Simulation summary

When Sr₅Hf₄O₁₃ [#36] is calculated with LDA (remark: not checked against measurements), the total (electronic + ionic) dielectric constant (at 0 K) is 25.